Within r²SCAN, polar orthorhombic ZrO₂ (Pca2₁) with N on 3.12% of anion sites, charge-compensated by vacancies on 1.56% of O sites ((001) layer strained -2% along both in-plane axes, Zr₃₂O₆₁N₂ cell, single ferroelectric domain, long axis labeled 1, polarized along axis 3 relative to the fluorite structure) (remark: not checked against measurements) is found to have a piezoelectric constant e31 of -0.69 C/m², a piezoelectric constant e32 of -1.72 C/m², a piezoelectric constant e15 of -0.02 C/m² and a piezoelectric constant e24 of 0.83 C/m².
Within r2SCAN+rVV10//rev-vdW-DF2, the reaction Rh(acac)3* + O* → Rh(CH3C(O)CHC(CH2)O)(acac)2* + OH* on Rh(111) (acac: acetylacetonate) (remark: this method puts whole depositions too far uphill; the slab's lower magnetic state isn't used) is found to have a reaction energy (each species adsorbed separately) of -1.26 eV.
Within r2SCAN+rVV10, a wurtzite Al₀.₆₇Sc₀.₃₃N(0001) film sandwiched between two Pd(111) electrodes under short-circuit boundary conditions (8-cation-layer monodomain film, minority cations ordered in zigzag chains, sharp interfaces, fcc Pd electrodes strained to the film lattice, layer index increasing in the direction of the polarization) (remark: not checked against measurements) is found to have an out-of-plane polar cation-anion offset in cation plane 7 of 0.49 Å and an out-of-plane polar cation-anion offset in cation plane 8 of 0.54 Å.
Within r2SCAN with HSE06 band edges, the Zn interstitial in tetragonal ordered Ge₀.₂₅Si₀.₇₅ (space group P-4m2) (alloy with ordered site occupancies) (remark: a lower state may be missing; this method missed its lab check) is found to have a transition level above valence band (+1/0) of 0.46 eV and a transition level below conduction band (+1/0) of 0.46 eV.